Pd2In2O7 in Fd-3m, No. 227, electrons | r2SCAN + spin-orbit coupling (remark: The electrons are so heavy that they may hop rather than move in bands, which the calculation assumes) | maximum S²σ/τ at 300 K: 18 ×10¹⁰ W/(m K² s) | maximum S²σ/τ at 600 K: 25 ×10¹⁰ W/(m K² s) | maximum S²σ/τ at 900 K: 27 ×10¹⁰ W/(m K² s)
Mg3CdTe4 in P-43m, No. 215, holes | r2SCAN + spin-orbit coupling | maximum S²σ/τ at 300 K: 7.9 ×10¹⁰ W/(m K² s) | maximum S²σ/τ at 600 K: 24 ×10¹⁰ W/(m K² s) | maximum S²σ/τ at 900 K: 42 ×10¹⁰ W/(m K² s)